Calculated properties

ZrPtGa [P-62m], r2SCAN structure by LAK + Boltzmann transport with a constant mean free path (remark: the same calculation in r2SCAN missed its lab check; so anisotropic that a polycrystal's value can lie far from the mean; numerically unsure, as it hardly conducts in one direction) → ordinary weak-field Hall coefficient at 295 K (negative if electron-like) (field along a) 0.141 ×10⁻¹⁰ m³/C, ordinary weak-field Hall coefficient at 295 K (negative if electron-like) (field along c) -21.5 ×10⁻¹⁰ m³/C, ordinary weak-field Hall coefficient at 295 K (negative if electron-like) (averaged over directions) -7.08 ×10⁻¹⁰ m³/C
reaction SiC* → C* + Si* on Al-terminated γ-TiAl(110) by rev-vdW-DF2 (remark: this method missed its lab check) → activation barrier from the adsorbed reactant 0.69 eV
non-crystalline Si3N4 with 4.3 surface NH2 and 4.3 surface NH per square nanometer, reaction [C2F3O2]* + Hf(NMe2)4 → NMe2* + [C2F3O2]Hf(NMe2)3 (Hf(NMe2)4 = tetrakis(dimethylamido)hafnium) at a full inhibitor layer of CF3COOH (bound by CF3COOH + NH2* → C2O2F3* + NH3; 3.4 per nm²), less one molecule per cell,, 1.16 nm² cell by HSE06-D3(BJ)//r²SCAN+rVV10 (remark: not checked against measurements; an unconfirmed saddle; its edge-sharing tetrahedra may be unusually reactive; one patch of a glass that a learned potential made; the slab has a lower form) → transition-state energy (relative to the separated reactants) 1.54 eV, activation barrier (from the adsorbed state) 2.29 eV
a-InGaZnO4 (low density, 4.75 g/cc), In atom (bonded to 6 O; to 5 O without the defect; 3.99 Å from the defect) at interstitial H (charge -1; as H on metal; nearest metals Zn at 1.7 Å, In at 2.2 Å, In at 2.2 Å, Ga at 2.9 Å and In at 3.3 Å) by LAK on r²SCAN geometries (remark: such values missed their lab check, which had only other elements; a learned potential made the glass; usually not the lowest form at this charge; includes a lasting rearrangement of the glass) → quadrupole coupling C_Q of ¹¹⁵In 281 MHz
wurtzite GaN containing 16.7 at.% gadolinium relative to total cations, stress-free, one quasi-random Ga40Gd8N48 cell, single domain by hybrid DFT (HSE06) (remark: the same calculation in r2SCAN+rVV10 missed its lab check) → piezoelectric constant d33 6.4 pm/V, piezoelectric constant d31 -3.0 pm/V, piezoelectric constant d15 -4.2 pm/V, piezoelectric constant d33,f of a clamped film (along c) 4.12 pm/V
diamond cubic elemental silicon [Fd-3m], interstitial Co atom, in the lowest form on its migration path by DD-r²SCAN (remark: a rival form or path lies close; the same calculation in r2SCAN missed its lab check) → isotropic principal value of the elastic dipole (positive if it expands the crystal) (charge 0) -0.2 eV
amorphous In-Ga-Zn oxide (In:Ga:Zn = 4:1:1), O atom (bonded to 2 In and 1 Ga; 3.31 Å from the defect) at interstitial H (charge -1; as H on metal; nearest metals In at 1.9 Å, In at 2.1 Å, In at 2.9 Å, In at 3.0 Å and Zn at 3.4 Å) by LAK on r²SCAN geometries (remark: such values missed their lab check; a learned potential made the glass; usually not the lowest form at this charge) → quadrupole coupling C_Q of ¹⁷O 4.71 MHz
2H-molybdenum(IV) sulfide, N-vacancy pair (N_S–Vac_S), 2H polytype, at the measured lattice, charge +1, C3v symmetry, local vibrational mode: the 2nd highest of 2 by RPBE (remark: the structure may be metastable in r2SCAN; may lie within the host's longitudinal optical band) → harmonic wavenumber 494 cm-1
polar orthorhombic Hf0.5Zr0.5O2 (Pca2₁) with N on 6.25% of anion sites, charge-compensated by vacancies on 3.12% of O sites, stress-free, one quasi-random Hf16Zr16O58N4 cell, single domain, axis 1 the long one and 3 along the polarization as counted from fluorite by DFT (LDA) (remark: not checked against measurements; the polar phase is strongly distorted) → piezoelectric constant e31 4.98 C/m², piezoelectric constant e32 -0.53 C/m², piezoelectric constant e15 0.17 C/m², piezoelectric constant e24 1.42 C/m²
gaseous Ru(PH3), name: (phosphine)ruthenium by r²SCAN-D4//ωB97X-D3(BJ) (remark: the singlet is spin-contaminated, so the true gap is probably about twice this; a species has a lower, rearranged form) → electronic energy of the singlet relative to the triplet 0.10 eV
the reaction Ru(cymene)(tmm)* → Ru(CH2C(CH)CH2)(cymene)* + H* on Ru(0001) precovered with 5.0 H per nm², 1.59 nm² cell, cymene: p-cymene, tmm: trimethylenemethane by rev-vdW-DF2 (remark: the search may have missed a lower arrangement of the layer) → C-H distance in the transition state (breaking bond) 1.58 Å, magnitude of the transition state's imaginary frequency (rigid slab) 963 cm-1, net Bader charge on the adsorbate in the transition state -0.01 e, zero-point correction to the forward barrier -0.15 eV
surface reaction cyclo[CH2CH2CH2CH2CH2CH2](ads) → cyclo[CH2CH2CH2CH2CH2CH](ads) + H(ads) on Mo(321) by harmonic transition-state theory on r²SCAN+rVV10//rev-vdW-DF2 (remark: the same calculation in rev-vdW-DF2 missed its lab check on barriers) → log10 of the forward rate constant in s⁻¹ (200 °C) 8.6, log10 of the forward rate constant in s⁻¹ (300 °C) 9.3, log10 of the forward rate constant in s⁻¹ (400 °C) 9.9, log10 of the backward rate constant in s⁻¹ (300 °C, per site at unit coverages) 0.4, log10 of the reaction probability per collision from the gas (300 °C) 0.0
Zr substituting for Al at the Σ9 (221)[1-10] symmetric tilt grain boundary in CsCl-type NiAl, one Zr atom per 0.25 nm² of boundary, pulled along its normal at 0 K with the lateral lattice held, 56-site bicrystal 4.0 Å across at its narrowest with boundaries 14 Å apart by DFT (PBEsol) (remark: not checked against measurements; a lower structure of the boundary may exist; too small to tell from the scatter between runs) → change in the ideal tensile strength from the clean boundary's -1.4 %
hydroxyl-terminated bixbyite In2O3(111) with 3.4 bridging OH groups per square nanometer, band of the rock of CH3 bonded to Si (mixed with the antisymmetric Si-C stretch of CH3 bonded to Si; the 2nd highest in wavenumber of 3 such; 2 modes per cell) at the reacting site after the step O-H* + SiMe3(NMe2) → O-SiMe3* + HNMe2, 1.8 nm² cell by DFT (PBEsol) (remark: not checked against measurements; the product may have lower forms) → infrared intensity (per cell, field normal to the surface) 1.6 km/mol
gas-phase dissociation Mo(EtCp) → Mo + EtCp by r²SCAN-D4//ωB97X-D3(BJ) (remark: not checked against measurements) → bond dissociation energy at 0 K 1.99 eV
rock-salt magnesium monoxide, N-Na pair (N_O–Na_Mg), charge +3, C1 symmetry by PBEsol at r²SCAN's lattice → mean distance from N to 2 O neighbours (for the defect's N) 1.397 Å
a-Ta2O5 with an OH site density of 4.7 sites/nm², reaction [C4H9O3P]H* + Hf(NMe2)4 → [C4H9O3P]Hf(NMe2)3* + HNMe2 (Hf(NMe2)4 = tetrakis(dimethylamido)hafnium) at a full inhibitor layer of butylphosphonic acid (bound by BuPO3H2 + OH* → PC4H10O3* + H2O; 4.7 per nm²), 1.27 nm² cell, gas at 10 Pa by transition-state theory on optB88-vdW//r²SCAN+rVV10 (remark: not checked against measurements; an unconfirmed saddle; one patch of a glass that a learned potential made; the slab has a lower form; with estimated vibrations) → Arrhenius activation energy of the reaction from the adsorbed state (250 °C) 0.98 eV, log10 of the rate constant of the reaction from the adsorbed state in s⁻¹ (250 °C) 1.4, log10 of the reaction probability per collision (250 °C) -10.5
CaCo2Si2 [I4/mmm], (111) top surface, current along [1-10], single crystal with fully diffuse surfaces by r²SCAN + a Boltzmann size-effect model (remark: not checked against measurements; its bulk resistivity comes from a calculation that missed its lab check) → square-wire resistivity at 295 K (5 nm wide) 51.2 μΩ cm, square-wire resistivity at 295 K (10 nm wide) 32.6 μΩ cm, square-wire resistivity at 295 K (20 nm wide) 23.1 μΩ cm
reactant complex of the gas-phase abstraction Ni(dmap)2 + H → Ni(CH3N(CH3)CH2CH(CH2)O)(dmap) + H2, doublet; dmap: 1-dimethylamino-2-propoxide by r²SCAN-D4//ωB97X-D3(BJ) (remark: not checked against measurements) → enthalpy at 298 K relative to the separated reactants -109.8 kJ/mol
YAl3N4 [Cm], interstitial F, an ordered alloy by DFT (r2SCAN) (remark: the guest may have taken a host atom's site) → distance from the F atom to its nearest neighbour, Al (charge +2) 1.94 Å, distance from the F atom to its nearest neighbour, Al (charge +1) 1.95 Å
A15 Mo3Ga, r2SCAN structure by LAK + Boltzmann transport with a constant mean free path (remark: the same calculation in r2SCAN missed its lab check) → ordinary weak-field Hall coefficient at 295 K (negative if electron-like) -2.24 ×10⁻¹⁰ m³/C
single Ru adatom on Co(0001) with Mo in a quarter of its top layer by r²SCAN+rVV10 (remark: this method missed its lab check on metal adatoms; functionals disagree on its spin; the added element's arrangement is assumed) → adsorption energy from the free atom (negative if bound) -5.179 eV
initially bare TiN(100), then modified (N replaced by O: 5.6 per nm²), recoil ejection of O from the surface, kick along the outward normal to the O atom, which has 5 O-Ti bonds to the surface and lies 0.16 Å below the highest atom, 0.71 nm² cell at 0 K, one trajectory after a recoil of 9.549 eV by r²SCAN molecular dynamics → rise of the O (at 49.33 fs) 3.56 Å, rise of the O (at 59.49 fs) 4.01 Å
single F-for-O substitution in an amorphous oxide with cation composition In:Ga:Zn = 10:1:1, at an O site originally bonded to Ga at 1.86 Å, In at 2.18 Å, In at 2.24 Å, In at 2.28 Å, Fermi level at the conduction band minimum, against ½F2 and ½O2 by HSE06 (relaxed in HSE06) (remark: a learned potential made the glass; not checked against measurements; one site in one model; the glass itself moved as HSE06 relaxed it) → formation energy (charge -1) 0.51 eV